Simulation summary

Compound  Symmetry  Functional  Mean electron mass [m_e]
LiAgYCl5  C2/c  r2SCAN+rVV10  1.10